Crystal & Space group & System & Method & Result & observed \\
\hline
RbZn2(BO3)Br2 & R32 & 300 K & DFT (r2SCAN) & lattice thermal conductivity (a) 1.3 W/(m K); lattice thermal conductivity (b) 1.3 W/(m K); lattice thermal conductivity (c) 0.74 W/(m K) & - \\
K2Co(CO3)2·4H2O & P21/c & 300 K & r2SCAN+U+rVV10 & lattice thermal conductivity (a) 1.1 W/(m K) & - \\
holmium gallium garnet & Ia-3d & 600 K & DFT (r2SCAN) & lattice thermal conductivity 3.5 W/(m K); lattice thermal conductivity in 100 nm grains 2.4 W/(m K); lattice thermal diffusivity 1.1 mm²/s & - \\
Sc2MoO6 & P42/mnm & at 300 K & DFT (r2SCAN) & lattice thermal conductivity (a) 5.0 W/(m K); lattice thermal conductivity (b) 5.0 W/(m K); lattice thermal conductivity (c) 5.3 W/(m K) & - \\
LiSr2Be(B2O5)(BO3) & P21/c & 300 K & DFT (r2SCAN) & lattice thermal conductivity (b) 1.4 W/(m K) & - \\
Mg4P6N12S & I-43m & 600 K & DFT (r2SCAN) & lattice thermal conductivity 18 W/(m K); lattice thermal conductivity in 100 nm grains 8.5 W/(m K); lattice thermal diffusivity 6.5 mm²/s & - \\
lizardite-1T (Mg3Si2O5(OH)4) & - & 300 K & r2SCAN+rVV10 & lattice thermal conductivity 18 W/(m K); isotopically pure lattice thermal conductivity 18 W/(m K); lattice thermal conductivity in 100 nm grains 11 W/(m K); lattice thermal diffusivity 6.9 mm²/s; heat capacity weighted anharmonic linewidth percent of frequency 1.1 & thermal conductivity 2.33 W/(m K) (lizardite, 298 K) \\
iron vanadium molybdenum oxide (FeVMoO7) & P-1 & 300 K & r2SCAN+U & lattice thermal conductivity 2.0 W/(m K); isotopically pure lattice thermal conductivity 2.0 W/(m K); lattice thermal conductivity in 100 nm grains 1.8 W/(m K); lattice thermal diffusivity 0.92 mm²/s; heat capacity weighted anharmonic linewidth percent of frequency 3.3 & - \\